With r2SCAN, we obtain for Ba1 F4 Mo1 O2 (space group P1) a heat of formation of -3.14 eV atom⁻¹.
With r2SCAN, we obtain for Au4 C6 Nb2 Ta7 (space group P2/m) a cell volume per atom of 13.9 Å³ per atom.
With r2SCAN, we obtain for O3 Pb1 Tc1 (space group C2/c) a G-modulus of 55 GPa and a Young's modulus of 145 GPa.
With r²SCAN, from the Fermi surface, we obtain for Al1 Ni1 Ta1 (space group Cmcm) a mean plasma energy ħω_p of 1.96 eV.
With HSE06, we obtain for SrTaCN (space group P4/nmm) a computed E_g of 0.00 eV.
Calculations on HfPt6Ag (space group P4/mmm) with r2SCAN yield a volumetric mass density of 19.07 g/cm³, an energy of cohesion of 6.02 eV atom⁻¹ and a N(E_F) of 0.88 per eV per atom.
Calculations on Ag1 F2 Tl1 (space group Pnma) (no spin) with r2SCAN yield a cell volume per atom of 17.0 Å³ per atom.
With r²SCAN+U, we obtain for V5Mo2O19 (space group Pm) (remark: the magnetic order is undecided) a maximum atomic magnetic moment μ_max of 0.48 μ_B, a saturation magnetic polarisation J_s of 0.03 T and an E(lowest non-FM order) − E(FM) of 0.0 meV per magnetic atom.
Calculations on Hf3 N4 Na1 (space group P63/mmc) with r2SCAN yield a G-modulus of 108 GPa and a Young's modulus of 267 GPa.
Calculations on Cr3 O16 Sb5 (space group C2/c) with r²SCAN+U yield a heat of formation of -1.89 eV atom⁻¹.
Calculations on Mg2 S1 Te1 (space group I-42d) with r2SCAN yield a volumetric mass density of 3.12 g/cm³, an E_hull (compound itself excluded from the hull) of 45 meV/atom and an energy of cohesion of 3.49 eV atom⁻¹.
With r2SCAN, we obtain for Be4 Cd1 Te5 (space group Pmn21) a heat of formation of -0.45 eV atom⁻¹.